Computed values

1. amorphous oxide of Ga and Zn in the atomic ratio 5:1, O atom (bonded to 3 Ga at 1.84 to 1.96 Å), defect-free, quenched sample 8: LAK on r2SCAN geometries (remark: such values missed their lab check; a learned potential made the glass) C_Q(¹⁷O) 4.47 MHz